With PBEsol, we obtain for lithium strontium germanide (LiSr2Ge3) in Fmmm (r2SCAN structure, axes a < b < c) a mean Fermi velocity of 3.20 ×10⁵ m/s.

With LAK ΔSCF on r²SCAN geometries, we obtain for an In atom (with a share of the trapped electrons; neighbours O at 2.16, 2.28, 2.31 and 2.38 Å; nearest metal In at 2.89 Å; 5.52 Å from the defect) at interstitial H (charge -1; as a hydroxyl; nearest metals Ga at 2.3 Å, Zn at 2.5 Å, Ga at 2.6 Å, In at 2.8 Å and In at 2.8 Å) in a-InGaZnO (In:Ga:Zn = 3:2:1) (remark: not checked against measurements; a learned potential made the glass; metals trap two of the electrons, and in HSE06 such forms are almost never as stable as charge +1; includes a lasting rearrangement of the glass; without the cell's charged background, about 0.2 eV higher per unit of positive charge) a core-level In 3d binding-energy shift (relative to its element's mean in the defect-free film) of 0.00 eV.